Calculations on a Zn atom (bonded to 4 O at 1.90 to 2.12 Å) in low-density a-InGaZnO4 (ρ = 4.75 g/cm³) (undefected host, quenched structure no. 8) with DFT (r2SCAN) (remark: such values missed their lab check; a learned potential made the glass) yield a ⁶⁷Zn C_Q of 18.7 MHz and a η_Q of 0.77.